aminated monoclinic HfO2(001), with 3.8 bridging NH2 and 3.8 bridging OH per nm², intact adsorbed hexafluoroacetylacetone (enol), coverage 0.95 per nm² by r2SCAN on r2SCAN+rVV10 geometries (remark: the surface is metastable, as it has a lower form; at best metastable, as a reacted form is lower; a bond of the surface opens) → vacuum-level shift upon adsorption (vs. the adsorbate-free surface) 1.13 eV